- monoclinic ZnC2N2S2 in C2/m, no. 12: DFT-r2SCAN computed band gap 3.67 eV
- trigonal GaTaTiC in P-3m1, no. 164, +3% biaxial strain in the (0001) plane: DFT-HSE06 computed band gap 0.00 eV
- Li2GeSe2Te in Imm2: DFT (LDA) computed band gap 0.91 eV
- LiNbO3-type TaLiO3, -0.8% biaxial strain in the (10-10) plane: GW (G0W0@PBEsol) computed band gap 5.56 eV [lab value: unstrained TaLiO3 (R3c): band gap = 4.6 eV]
- BaP3 in C2/m: r²SCAN50 computed band gap 3.27 eV
- monoclinic SnZrHfS6 in Cm, no. 8, -1% biaxial strain in the (001) plane: GW (G0W0@r²SCAN) computed band gap 1.72 eV
- HgMoO4 in C2/c, -2.4% biaxial strain in the (100) plane: DFT-PBEsol computed band gap 2.02 eV
- orthorhombic LiNaRbH3 in Imm2, no. 44: DFT-HSE06 computed band gap 3.72 eV
- LaY2Cu3O6 in C2/m: M06-SX computed band gap 4.24 eV
- rhombohedral SrLi4Sb2 in R-3m, no. 166: DFT-HSE06 computed band gap 1.16 eV
- tetragonal ordered BeCd0.5Hg0.5Se2 in I-4, no. 82: DFT-HSE06 computed band gap 2.23 eV
- orthorhombic InTi3B4 in Pmmm, no. 47, on the lattice of Sc3InB4: DFT-PBEsol computed band gap 0.00 eV
- monoclinic Sr5N2S2 in C2/m, no. 12: DD-RSH-CAM computed band gap 2.16 eV
- rhombohedral W5Nb2 in R-3m, no. 166, +0.5% biaxial strain in the (0001) plane: vdW-DF3-opt2 computed band gap 0.00 eV
- GaSc2Al3N6 in P3m1: DFT-HSE06 computed band gap 1.71 eV
- rhombohedral PtCr3Hf2 in R-3m, no. 166: DFT-HSE06 computed band gap 0.00 eV
- rhombohedral ordered Mg0.2Zn0.8Se0.6Te0.4 in R3m, no. 160, -2% biaxial strain in the (0001) plane: DFT-r2SCAN computed band gap 1.07 eV
- hexagonal Ga2Ag3Dy in P6/mmm, no. 191: DFT-PBEsol computed band gap 0.00 eV
- V5W4 in P-3m1: r²SCAN+SOC computed band gap 0.00 eV
- monoclinic SnHfS2Se2 in Cm, no. 8, -1.5% uniaxial strain along [001]: HSE06+D3(BJ) computed band gap 0.41 eV
- matlockite-type PbFBr: DFT-HSE06 computed band gap 3.60 eV
- tetragonal GeSi2 in I4_1/amd, no. 141, at 0.5 GPa: DFT-PBEsol computed band gap 0.35 eV
- orthorhombic CdCa2Se3 in Immm, no. 71: HISS computed band gap 1.45 eV
- orthorhombic Al3Ir3TiHf2Mg3 in Imm2, no. 44, -0.75% biaxial strain in the (001) plane: DFT-r2SCAN computed band gap 1.24 eV